Simulation summary

[PBEsol] TiTaNb2Ge2 (P4mm) (remark: without LO-TO splitting): highest Γ-point phonon frequency = 323 cm^-1